Simulation summary

r2SCAN+D3(BJ) gives SeOF2 (Pca21) (at 8 GPa) a longest F–X distance (X = first-shell neighbor) of 1.752 Å and a ΔV/V_0 of -21.31 %.